{"formula": "CsRbTcI6", "sg": "P312", "xc": "HSE06", "calculated band gap E_g [eV]": 2.16}
{"formula": "Li6CrO5Br", "sg": "I-4m2", "xc": "HSE06", "calculated band gap E_g [eV]": 2.33}
{"formula": "ordered Sr0.5Ca0.5S", "sg": "P4/nmm", "xc": "HSE06", "calculated band gap E_g [eV]": 3.39}
{"formula": "C16H12F4N2", "sg": "P21/c", "xc": "HSE06", "calculated band gap E_g [eV]": 4.23}
{"formula": "Ag2InF6", "sg": "P21/c", "xc": "HSE06", "calculated band gap E_g [eV]": 0.00}
{"formula": "HoTeI", "sg": "Pmmn", "xc": "HSE06", "remark": "4f levels left out", "calculated band gap E_g [eV]": 1.98}
{"formula": "CaY2Al2", "sg": "P4/mbm", "xc": "r2SCAN", "calculated band gap E_g [eV]": 0.00}
{"formula": "MnSn2S4", "sg": "Cmmm", "xc": "HSE06", "calculated band gap E_g [eV]": 0.00}